When Cu2GaBSe4 (I-4) is calculated with PBEsol, with HSE06's band energies, the electron weighted mobility μw is 91 cm2/V·s and the c-axis electron mobility (tetragonal, trigonal or hexagonal) is 1400 cm2/V·s.

When CuZn2AlTe4 (I-42m) is calculated with PBEsol, with HSE06's band energies, the electron weighted mobility μw is 59 cm2/V·s and the c-axis electron mobility (tetragonal, trigonal or hexagonal) is 1200 cm2/V·s.